DFT results

Task: estimate the r²SCAN result for Ge-site Ga (Ga_{Ge}) (next to 2 Ge and 2 Si) in GeSi₂ (space group Fmmm, #69) (1 in 12).
Answer: unit-cell parameter a 3.885 angstrom, b-axis length 9.413 angstrom, c 29.04 angstrom, ⟨d_NN⟩ (dopant site, 4-fold coordination) 2.425 angstrom and ΔV/V (per-atom volumes) 0.019 %

Q: What does GGA-PBEsol give for InGa2Sn (space group P4/nmm)?
A: The unit-cell parameter a is 4.914 angstrom, the c is 7.394 angstrom, the ρ_calc is 6.936 g/cm3, the ⟨d_NN⟩ is 3.009 angstrom and the min. internuclear distance is 2.939 angstrom.